DFT results

r²SCAN+rVV10 gives a free-standing (111) film of 5 cation layers cut from non-polar orthorhombic (Pbcn) HfO2 (indexed on a 4.9 × 5.7 × 5.2 Å cell, at +1.5% biaxial strain, bare) (remark: this method missed its lab check) a change from the bulk in the spacing between cation layers 1 and 2 (counted from the surface, mean of both faces) of -0.1 % and a change from the bulk in the spacing between cation layers 2 and 3 (counted from the surface, mean of both faces) of 0.2 %. r²SCAN+rVV10 gives a t-ZrO2 (112) slab in vacuum (P42/nmc, 8 cation layers) (indexed on a 3.6 × 3.6 × 5.2 Å cell, with 1 × (3 O replaced by 2 N) on each face per 37 Å² cell) (remark: not checked against measurements; it may have no barrier to the lower form; only metastable) a change from the bulk in the spacing between cation layers 1 and 2 (counted from the face with the higher vacuum level) of -21.5 %, a change from the bulk in the spacing between cation layers 2 and 3 (counted from the face with the higher vacuum level) of 8.2 %, a change from the bulk in the spacing between cation layers 3 and 4 (counted from the face with the higher vacuum level) of -1.2 %, a change from the bulk in the spacing between cation layers 4 and 5 (counted from the face with the higher vacuum level) of 1.1 %, a change from the bulk in the spacing between cation layers 5 and 6 (counted from the face with the higher vacuum level) of 0.6 % and a change from the bulk in the spacing between cation layers 6 and 7 (counted from the face with the higher vacuum level) of 5.1 %. r²SCAN+rVV10 predicts that a free-standing (111) slab of polar orthorhombic (Pca21) Hf0.5Zr0.5O2 with 5 cation layers (polar axis c, Hf and Zr in alternate planes, with 2 H2O taken up on each face per 45 Å² cell) (remark: not checked against measurements) has a change from the bulk in the spacing between cation layers 1 and 2 (counted from the polarization's positive face) of -2.4 %, a change from the bulk in the spacing between cation layers 2 and 3 (counted from the polarization's positive face) of 1.1 %, a change from the bulk in the spacing between cation layers 3 and 4 (counted from the polarization's positive face) of 0.6 % and a change from the bulk in the spacing between cation layers 4 and 5 (counted from the polarization's positive face) of 0.7 %.